Simulation summary

ordered In0.5Ga0.5Sb (space group P-4m2, tetragonal), +5.4% shear strain between [110] and [001]
functional: PET-MAD-S 1.6 (machine-learned potential)
energy difference ΔE with respect to the unstrained lattice: 9.007 meV atom⁻¹
shearing stress (τ): 1.660 GPa

FeSi-type RuSi (space group P213)
functional: PBEsol+DMFT
max. long-lived d moment (PM state): 0.070 μB
maximum instantaneous local moment of a d shell: 1.424 μB

ordered Mg0.5Zn0.5Cl (space group C2/m, monoclinic)
functional: HSE06 hybrid DFT
computed band gap: 1.48 eV

N2WZn (space group P6_3/mmc, hexagonal)
functional: GGA-PBEsol
isotropic shear modulus μ (Hill approximation): 117.8 GPa
E_VRH: 311.1 GPa
single-crystal elastic constant C11: 574.7 GPa
single-crystal elastic constant C12: 208.6 GPa
single-crystal elastic constant C13: 140.9 GPa

AuCsMgSe2 (space group P2/c, monoclinic)
functional: SevenNet-l3i5 (machine-learned potential)
isotropic shear modulus μ (Hill approximation): 5.33 GPa
E_VRH: 14.45 GPa
Voigt-Reuss-Hill Poisson ratio ν_VRH: 0.355
polycrystalline longitudinal elastic wave velocity v_l: 2.099 km/s
S-wave velocity of the polycrystalline material: 0.994 km/s
Debye temperature derived from elastic moduli: 105.4 K

Bi3HfHgLa (space group P2_1/m, monoclinic)
functional: optB88-vdW
mean density of states in a window of roughly ±0.4 eV centred on E_F: 0.405 states/eV per atom

Ga4IrRu3 (space group Im-3m, cubic)
functional: PET-OMAD-S (machine-learned potential)
heat of formation: -0.36 eV per atom

AgPd2Zn (space group Fm-3m, cubic), at 16 GPa
functional: GGA-PBEsol
lowest q = 0 optical phonon frequency ν_opt (minus sign if imaginary): 179.8 1/cm

CaTe4Tl2 (space group Cccm, orthorhombic), on the lattice of CaIn2Te4
functional: HSE03+SOC
remark: doubtful: the gap is so narrow that the bands may be crossed or inverted
computed lowest direct bandgap: 0.483 eV

Ca2LaTaO6 (space group R-3), -1.6% biaxial strain in the (0001) plane
functional: r2SCAN meta-GGA
strain component in the direction normal to (0001): 1.303 %

CdLiPSe4 (space group I-4, tetragonal)
functional: BEEF-vdW
V/N: 28.3 Å3/atom

AuLaYZn (space group F-43m, cubic)
functional: GGA-PBEsol
mean density of states in a window of roughly ±0.2 eV centred on E_F: 0.862 states/eV per atom
Fermi velocity averaged over the Fermi surface: 3.957 10⁵ m/s
isotropic shear modulus μ (Hill approximation): 23.65 GPa
E_VRH: 63.84 GPa
single-crystal elastic constant C11: 95.11 GPa
single-crystal elastic constant C12: 58.55 GPa